Calculated properties

With GGA-PBEsol, we obtain for Si3PON5 (space group P1) a hole self-trapping energy by the polaron equations of 0.54 eV, a depth of the self-trapped hole's level by the polaron equations of 1.54 eV, a root-mean-square radius of the self-trapped hole of 2.1 Å, a largest move of an atom round the self-trapped hole of 0.33 Å, an electron self-trapping energy by the polaron equations of 0.00 eV and a depth of the self-trapped electron's level by the polaron equations of 0.00 eV.